{"formula": "gas-phase dissociative electron attachment e⁻ + SiMe(NEt2) → Si(NEt2) + CH3⁻", "xc": "r2SCAN-D4//ωB97X-D3(BJ)", "remark": "not checked against measurements", "thermochemical onset at 0 K [eV]": 2.94}
{"formula": "dissociative ionization of gaseous GeCl3(O2CH) into GeCl2(O2CH) + Cl⁺ + 2 e⁻ by electron impact", "xc": "B2GP-PLYP-D3(BJ)//ωB97X-D3(BJ)", "remark": "not checked against measurements", "thermochemical onset at 0 K [eV]": 16.66}
{"formula": "electron-impact cracking of CF3OCF3 gas to CF3OCF2⁺ + F + 2e⁻", "case": "parent molecule: bis(trifluoromethyl) ether", "xc": "r2SCAN-D4//ωB97X-D3(BJ)", "thermochemical onset at 0 K [eV]": 13.38}
{"formula": "gas-phase dissociative ionization e⁻ + Ir(Me-amd)(CO) → Ir(CO)⁺ + Me-amd + 2 e⁻", "case": "Me-amd: N,N'-dimethylacetamidinato", "xc": "r2SCAN-D4//ωB97X-D3(BJ)", "remark": "not checked against measurements", "thermochemical onset at 0 K [eV]": 12.22}
{"formula": "polar dissociation of an isolated ReOF molecule to ReO⁺ and F⁻ by electron impact", "xc": "PBE0-D3(BJ)//ωB97X-D3(BJ)", "remark": "not checked against measurements; a ground state's spin is unsure", "thermochemical onset at 0 K [eV]": 10.97}
{"formula": "dissociative electron attachment to gas-phase RhOI yielding O⁻ and RhI", "xc": "PBE0-D3(BJ)//ωB97X-D3(BJ)", "remark": "not checked against measurements", "thermochemical onset at 0 K [eV]": 2.27}
{"formula": "dissociative ionization of gaseous SiCl2(OH)2 into SiCl(OH)2 + Cl⁺ + 2 e⁻ by electron impact", "xc": "ωB97M-V//ωB97X-D3(BJ)", "remark": "not checked against measurements", "thermochemical onset at 0 K [eV]": 17.99}
{"formula": "gas-phase dissociative ionization e⁻ + Mg(OH)(OiPr) → Mg(OiPr) + OH⁺ + 2 e⁻", "xc": "B2GP-PLYP-D3(BJ)//ωB97X-D3(BJ)", "remark": "not checked against measurements", "thermochemical onset at 0 K [eV]": 17.51}
{"formula": "gas-phase dissociative electron attachment e⁻ + MoOCl(OiPr) → MoO(OiPr)⁻ + Cl", "xc": "r2SCAN-D4//ωB97X-D3(BJ)", "remark": "not checked against measurements", "thermochemical onset at 0 K [eV]": 3.66}
{"formula": "reaction W(OH)4(g) + e⁻ → W(OH)3⁻(g) + OH(g)", "xc": "B2GP-PLYP-D3(BJ)//ωB97X-D3(BJ)", "remark": "not checked against measurements; spin-contaminated", "thermochemical onset at 0 K [eV]": 3.68}
{"formula": "electron-impact cracking of WFCl gas to WF⁺ + Cl + 2e⁻", "xc": "B2GP-PLYP-D3(BJ)//ωB97X-D3(BJ)", "remark": "not checked against measurements; a ground state's spin is unsure", "thermochemical onset at 0 K [eV]": 12.93}
{"formula": "gas-phase dissociative ionization e⁻ + NbMe3 → NbMe2⁺ + CH3 + 2 e⁻", "xc": "B2GP-PLYP-D3(BJ)//ωB97X-D3(BJ)", "remark": "not checked against measurements", "thermochemical onset at 0 K [eV]": 9.35}
{"formula": "gas-phase dissociative electron attachment e⁻ + AlCl2(NMe3) → AlCl(NMe3) + Cl⁻", "xc": "CCSD(T)//ωB97X-D3(BJ)", "remark": "not checked against measurements", "thermochemical onset at 0 K [eV]": 0.25}
{"formula": "the gas-phase dissociative electron attachment e⁻ + PEt3 → PEt2⁻ + C2H5", "xc": "CCSD(T)//ωB97X-D3(BJ)", "remark": "not checked against measurements", "thermochemical onset at 0 K [eV]": 2.21}
{"formula": "dissociative electron attachment to gas-phase GeOI yielding I⁻ and GeO", "xc": "B2GP-PLYP-D3(BJ)//ωB97X-D3(BJ)", "remark": "not checked against measurements", "thermochemical onset at 0 K [eV]": -2.73}
{"formula": "the gas-phase ion-pair formation e⁻ + Li(O2CH) → Li⁺ + O2CH⁻ + e⁻", "xc": "CCSD(T)//ωB97X-D3(BJ)", "remark": "not checked against measurements", "thermochemical onset at 0 K [eV]": 7.27}